Compound; Symmetry; Case; Method; Remark; Result
ordered GaTe₀.₅S₂.₅; P1, No. 1; -; WC; -; theoretical bandgap 1.59 eV
wolframite-type MgMoO4; P2/c; Fe substituting for Mo, 1 in 4; r²SCAN+rVV10; -; "net μ_spin per cell 2 μ_B; largest local spin magnetic moment μ_spin 1.885 μ_B"
Ca2Au3Zn6; P-62m; (10-10) surface, 19.8 Å film; r²SCAN; -; surface energy γ 1.01 J/m2
CrZrTaC₃(010) surface; Imm2, No. 44; thickness t = 4.5 Å; HSE06; -; E_vac − EF 3.53 eV
MnFe₆Al₅(010) surface; Cmmm, No. 65; thickness t = 6.0 Å; PBEsol+DMFT; -; "maximum PM-phase persistent d-shell moment 2.050 μ_B; max. instantaneous d moment 2.668 μ_B"
La₈Ge₅Sb; I4̄, No. 82; neutral La interstitial (Laᵢ), 28-atom supercell; PBEsol; -; N(E) within ~0.4 eV of EF 0.680 states/eV per atom
ordered Hg₀.₆Zn₀.₄Te; C2, No. 5; -; PBEsol; -; formation energy -0.24 eV atom⁻¹
MnP-type nickel germanide(100) surface; -; thickness t = 10.6 Å; rev-vdW-DF2; doubtful: it includes the strain energy of another functional's geometry; surface energy γ 1.97 J/m2